Calculations on Bi₄Te₅Se (#166) with r2SCAN+rVV10 yield a magnetic moment of 0.0 Bohr magnetons per atom.
With Meep, on r2SCAN+U with the gap of HSE06, we obtain for pyrophanite (MnTiO₃) (#148) a wire-grid extinction ratio (ER) at λ = 193 nm of 34.7 dB and a transmission of the wire grid at 193 nm of 26 %.
With r²SCAN, we obtain for Y2Si2O7 (P21/m) a largest eigenvalue of κ_lat (r2SCAN, phonon BTE, T = 300 K) of 8.05 W/m-K.
Calculations on Mn3Co3Ga2 (Pmmm) with r2SCAN+DMFT at 600 K with a fixed double counting yield a resistivity change with the assumed scattering rate scaled by 0.1 of 8 %, a DMFT power factor in the paramagnetic state at 600 K of 0.4 μW/(cm K²) and an electronic contribution to the thermal conductivity of the paramagnetic phase at 600 K (DMFT) of 11.4 W/m-K.
With HSE, we obtain for TlAgHgSe₃ (#8) a theoretical electronic band gap of 0.0 eV.
With r2SCAN+rVV10, we obtain for In₅As₃S₃ (#25) a theoretical electronic band gap of 0.6 eV.
With r²SCAN, we obtain for a (001)-oriented surface of Y₂Si₃O₃N₄ (#113) (remark: may be polar) an E_surf of 3.1 J/m².
With r²SCAN, we obtain for Tl₂Ag₂SnTe₄ (#13) a magnetic moment of 0.0 Bohr magnetons per atom.
With HSE, we obtain for Ag₂HgSiSe₄ (#121) an ω_max(Γ) in HSE06 without LO-TO splitting of 416 1/cm, a HSE06 integrated intensity of the strongest infrared band of 927 km/mol per formula unit, a total IR intensity per unit volume (HSE06) of 8.04 km/mol per Å³, a HSE06-calculated ratio of the strongest infrared line's strength to the summed strength of all lines of 55 % and a frequency ω of the mode with the highest IR intensity at the HSE06 level of 384 1/cm.
Calculations on Cd5Se4S (P3m1) with r2SCAN+rVV10 yield a theoretical electronic band gap of 1.1 eV.
Calculations on Pb₈Ti₈O₂₃ (#25) with r²SCAN yield a mass density of 7.51 g cm⁻³, a decomposition energy (negative if stable) of 67 meV per atom and a cohesive energy E_c of 5.69 eV per atom.
With r²SCAN, we obtain for Pb4InTe5 (I4/mmm) a mass density of 7.71 g cm⁻³, a decomposition energy (negative if stable) of 34 meV per atom, a cohesive energy E_c of 2.97 eV per atom and a density of states at the Fermi energy of 0.13 per eV per atom.